{"formula": "a free-standing (100) film of 8 cation layers cut from tetragonal (P42/nmc) Hf0.5Zr0.5O2", "case": "indexed on a 3.6 × 3.6 × 5.2 Å cell, Hf and Zr in alternate planes, with 1 HCl taken up on each face per 37 Å² cell", "xc": "one-shot HSE06 on r²SCAN+rVV10 orbitals and geometries", "remark": "not checked against measurements; sensitive to the arrangement of H; the k-mesh can miss a band edge", "ionisation energy (mean of both faces) [eV]": 8.71, "electron affinity (mean of both faces) [eV]": 2.96, "calculated band gap (counting any surface states) [eV]": 5.75}